{"formula": "fluorinated α-Al2O3(0001), with 15.3 bridging F per nm²", "case": "etch step *AlF3 + HF(g) → *AlF3-F + H (on 1 O) (HF splitting its H-F bond), 1.37 nm² surface cell", "xc": "r2SCAN+rVV10", "remark": "a surface atom is also pulled from its site; the reacting atom has left the lattice", "length of the new Al-F bond in the product [Å]": 1.62}